| Compound | Space group | System | Theory | Remark | Result |
|---|---|---|---|---|---|
| Sc2CuSe | Cmcm | - | DFT-r2SCAN | - | lattice parameter along the a axis 3.719 Å; cell parameter along the b axis 21.27 Å; cell length c 3.863 Å; mass per unit volume 5.052 g/cm^3; mean nearest-neighbour (NN) spacing 2.676 Å; shortest interatomic distance d_min 2.565 Å |
| SnZnS₂ (tin zinc sulfide) | P6₃mc, no. 186 | two-dimensional crystal, 3L | r²SCAN+rVV10 | doubtful | work function Φ 3.33 eV |
| Ir-Cu-Pd compound Ir₄CuPd₃ | C222, no. 21 | - | PET-OMat-S (machine-learned potential) | - | Hill-averaged shear modulus G_H 99.33 GPa; VRH Young's modulus 263.7 GPa; highest Gamma-point phonon wavenumber of the calculated cell 236.6 cm-1; ΔE_mix vs. I41/amd IrCu and I41/amd IrPd -11.06 meV per atom; Poisson's ratio (Voigt–Reuss–Hill average) 0.328; polycrystalline P-wave velocity 4.832 km s⁻¹ |
| Ir-Cu compound IrCu | C2/m, no. 12 | (100) surface plane, 10.7 Å thin film | DFT-r2SCAN | - | surface energy γ 1.94 J/m2 |
| CoPd6Zn | P4/mmm | neutral Co-on-Zn antisite, 32-atom cell | DFT-r2SCAN | - | mean radial shift ⟨Δr⟩ of the defect's first neighbours (negative if inward) -0.009 Å; maximum change in position of a host atom 0.021 Å |
| Pb₄SnS₅ (lead tin sulfide) | I4/m, no. 87 | (100) surface plane, 9.3 Å thin film | r²SCAN+rVV10 | doubtful: the cells may differ in a second way, such as a distortion that only some of them made, so their differences needn't come from the stated change | surface energy γ 0.45 J/m2 |
| Ni-Sn compound Ni₂Sn₃ | R-3c, no. 167 | (0001) surface plane, 10.9 Å thin film | HSEsol | - | mean density of states in a window of roughly ±0.2 eV centred on E_F 0.455 states/eV per atom |
| As₂Sc₃Se (001) | Immm, no. 71 | 11.5 Å thin film | optB88-vdW | doubtful: it includes the strain energy of another functional's geometry | surface energy γ 1.72 J/m2 |